Calculated properties

Calculations on MgGaAlSe2STe [P1] with mBJ (remark: doubtful) yield an electron effective mass m* of 0.33 m0.
With DFT (r2SCAN), we obtain for tetragonal Pb4SnSe2Te3 [I4mm, tetragonal] an electron effective mass m* of 1.21 m0.
Calculations on monoclinic Al5InGa2P2As6 [Cm, monoclinic] with DFT (PBEsol) yield an electron effective mass m* of 0.10 m0.
With AK13, we obtain for monoclinic GaAl3InBP6 [Cm, monoclinic] an electron effective mass m* of 0.42 m0.
With HSE06+D3(BJ), we obtain for monoclinic Sb2STe2 [P2/m, monoclinic] (remark: doubtful: the gap is so narrow that the bands may be inverted) an electron effective mass m* of 0.18 m0.
Calculations on monoclinic Ge8Se2TeS5 [Cm, monoclinic] with rVV10 yield an electron effective mass m* of 0.54 m0.
Calculations on monoclinic Au3Al3SeS5 [Cm, monoclinic] with PBEsol+D3(BJ) yield an electron effective mass m* of 0.33 m0.
With DFT (r2SCAN), we obtain for monoclinic Pb4O2SBr2 [C2/m, monoclinic] an electron effective mass m* of 0.28 m0.